DFT results

crystal; symmetry; case; functional; remark; result
orthorhombic MgBeGeO4(121); Pnma, no. 62; -; r2SCAN meta-GGA; -; surface energy per unit area 1.60 J/m^2
La6SnGe2S14; P3; -; r2SCAN meta-GGA; -; B_0 64 GPa
orthorhombic PrNi4Ru(100); Cmmm, no. 65; -; r2SCAN meta-GGA; -; surface energy per unit area 1.98 J/m^2
monoclinic Sr9Ti6O20(O2); P2/m, no. 10; -; r²SCAN+U; -; magnetic moment per atom 0.00 μ_B/atom
tetragonal MgCu2Si2(114); I4/mmm, no. 139; -; r2SCAN meta-GGA; -; surface energy per unit area 1.18 J/m^2
Y2Zr4C5F2; R-3m; -; r²SCAN+rVV10; -; formation enthalpy -1.64 eV/atom
trigonal MnPd12Au8In3; P3m1, no. 156; -; r2SCAN meta-GGA; the magnetic order is undecided; "highest magnetic moment on any atom 4.27 μB; saturation magnetization 0.14 T; magnitude of the spin polarization at the Fermi level 5 %; energy advantage of parallel spin alignment over the best alternative arrangement 3 meV per magnetic atom"
orthorhombic AcNi2As2; Pnma, no. 62; -; GGA-PBEsol; -; B_0 108 GPa
tetragonal Mn5Al8; I4/m, no. 87; -; r2SCAN meta-GGA; -; B_0 110 GPa
tetragonal NiCu6Ge(112); P4/mmm, no. 123; -; RPBE; -; RPBE molecular adsorption energy of H2 -0.26 eV
monoclinic TaNi2SbTe2(10-1); P2_1/m, no. 11; no spin; r²SCAN+rVV10; -; surface energy per unit area 0.25 J/m^2
Bi2MgO6; P-31m; (0001) surface; HSE06, as a correction to r²SCAN+rVV10; -; "HSE06 ionization potential 9.26 eV; depth of the HSE06 conduction band edge below the vacuum level at the most stable surface 7.20 eV"
orthorhombic PdPtHf15Ti7O48; Cmm2, no. 35; -; r²SCANh; -; magnetic moment per atom 0.00 μ_B/atom
Si2P3H; Cc; -; r2SCAN meta-GGA; -; magnetic moment per atom 0.00 μ_B/atom
Co2Cr3O12; P213; -; r2SCAN meta-GGA; -; formation enthalpy -1.56 eV/atom
tetragonal KMn2N2; I4/mmm, no. 139; -; r2SCAN meta-GGA; the magnetic order is undecided; "highest magnetic moment on any atom 3.04 μB; saturation magnetization 0.00 T; magnitude of the spin polarization at the Fermi level 0.00 %; energy advantage of parallel spin alignment over the best alternative arrangement -281 meV per magnetic atom"